Relaxed structures from a DFT study of La on Al's site in In3AlAs4 (P-43m)

They can include metastable forms and reference structures, such as a clean host or a free molecule. Learned potentials proposed many of the starting structures, and made any amorphous part.

A periodic cell (Al5As24In18La), relaxed in r2SCAN+rVV10 with forces of up to 0.10 eV/Å left:
48
Lattice="-5.9727 -5.9727 5.9727 -5.9727 5.9727 5.9727 -5.9727 0 -11.9455" pbc="T T T"
As -7.373 1.392 -7.464
As -10.405 4.376 -7.502
As -10.55 -1.452 -7.351
In -8.839 -2.884 -5.959
Al -11.949 0.005 -5.952
Al -5.931 0.027 -6.025
In -8.898 2.912 -5.986
La -12.027 -5.775 -5.879
As -13.352 -1.448 -4.552
As -4.558 1.472 -4.614
As -7.306 -1.352 -4.534
As -10.5 1.419 -4.538
As -10.202 -4.259 -4.25
As -13.564 4.268 -4.339
In -3.064 -0.014 -3.094
In -5.957 -2.969 -2.97
In -14.885 -0.044 -2.981
In -8.943 -0.001 -2.997
In -11.91 -2.881 -2.884
In -11.929 2.882 -2.898
As -7.388 1.454 -1.468
As -4.511 -1.431 -1.429
As -10.496 -1.334 -1.355
As -13.384 1.378 -1.356
As -10.492 4.523 -1.435
Al -5.95 0.039 -0.071
In -8.938 -2.945 -0.001
In -8.951 2.963 -0.003
Al -11.942 0.021 0.089
As -13.38 -1.448 1.439
As -7.389 -1.33 1.356
As -4.504 1.398 1.382
As -7.407 4.508 1.436
As -10.502 1.451 1.469
In -5.968 -2.876 2.881
In -5.951 2.916 2.936
In -11.926 -2.976 2.972
In -3.053 -0.052 3.029
In -8.944 -0.001 2.996
In -14.825 -0.013 3.085
As -7.672 -4.262 4.231
As -10.58 -1.354 4.535
As -7.391 1.418 4.543
As -13.327 1.468 4.609
In -9.041 -2.89 5.948
Al -11.974 0.01 6.026
In -9.031 2.876 5.975
As -10.542 1.372 7.465

A periodic cell (Al5As24In18La), relaxed in r2SCAN+rVV10:
48
Lattice="-5.9727 -5.9727 5.9727 -5.9727 5.9727 5.9727 -5.9727 0 -11.9455" pbc="T T T"
As -10.279 4.162 -7.625
As -10.487 -1.483 -7.414
As -7.386 1.329 -7.42
La -11.467 -5.475 -6.436
Al -11.896 -0.017 -6.012
Al -5.936 -0.014 -5.996
In -8.873 2.837 -5.918
In -8.879 -2.894 -5.844
As -13.241 4.615 -4.655
As -13.295 -1.494 -4.615
As -4.599 1.454 -4.576
As -7.329 -1.357 -4.47
As -10.544 1.402 -4.509
As -10.268 -4.307 -4.134
In -3.114 -0.047 -3.06
In -14.819 -0.116 -3.045
In -8.99 -0.004 -2.954
In -12.01 3.004 -3.009
In -5.989 -3.002 -2.928
In -11.982 -2.903 -2.828
As -4.533 -1.482 -1.397
As -13.44 1.442 -1.402
As -7.413 1.448 -1.448
As -10.517 4.474 -1.403
As -10.554 -1.338 -1.33
Al -5.975 0.003 -0.079
In -9.002 -2.951 0.029
In -8.948 2.962 0.035
Al -11.984 0.072 0.064
As -13.404 -1.418 1.441
As -7.454 -1.323 1.372
As -4.545 1.335 1.386
As -10.532 1.455 1.485
As -7.403 4.528 1.474
In -6.08 -2.875 2.909
In -2.937 -0.093 2.914
In -6.013 2.828 2.919
In -11.962 -2.961 2.991
In -9.001 -0.002 3.034
In -14.84 -0.048 3.155
As -7.78 -4.285 4.296
As -10.622 -1.351 4.581
As -7.433 1.396 4.585
As -13.361 1.464 4.665
In -9.111 -2.9 6.011
Al -11.955 0.058 6.081
In -8.914 2.998 6.067
As -10.499 1.434 7.525
